Calculated properties

RPBE gives a (10-10)-oriented film of Sr (ca. 7 Å thick, outermost strontium exchanged for calcium) (remark: doubtful) a D(E) averaged from about 0.2 eV below to about 0.2 eV above EF of 1.217 states/eV per atom.

PBEsol+D3(BJ) predicts that Au2Ag in P-3m1, #164 has a D(E) averaged from about 0.2 eV below to about 0.2 eV above EF of 0.265 states/eV per atom and a Fermi-surface average of vF of 12.96 10⁵ m/s.

PBE gives a (100)-oriented surface of TiCuAl2 in Imm2, #44 (6.8 Å slab) a D(E) averaged from about 0.2 eV below to about 0.2 eV above EF of 0.975 states/eV per atom.

PBE predicts that a (111)-oriented surface of Al3Ag in Pm-3m, #221 (4.7 Å slab) (remark: doubtful) has a D(E) averaged from about 0.2 eV below to about 0.2 eV above EF of 0.680 states/eV per atom.

PBE predicts that a (110)-oriented surface of Ta2W in P4/mmm, #123 (4.6 Å slab) has a D(E) averaged from about 0.2 eV below to about 0.2 eV above EF of 1.151 states/eV per atom.

PBEsol gives the (11-20) surface of Ta2AsP in P-6m2 (10.0 Å film) a D(E) averaged from about 0.2 eV below to about 0.2 eV above EF of 0.554 states/eV per atom.

RPBE predicts that a (100)-oriented surface of Ir2NiSi6 in Immm, #71 (7.8 Å slab) has a D(E) averaged from about 0.2 eV below to about 0.2 eV above EF of 0.378 states/eV per atom.

LDA predicts that Ru has a D(E) averaged from about 0.2 eV below to about 0.2 eV above EF of 0.771 states/eV per atom and a Fermi-surface average of vF of 6.761 10⁵ m/s.